Calculated properties

GGA-PBEsol predicts that Be2ZnF6 (C222) (+2.4% biaxial strain in the (001) plane, other dimensions held) (remark: doubtful) has a harmonic mean of the directional hole effective masses of 4.181 m_e.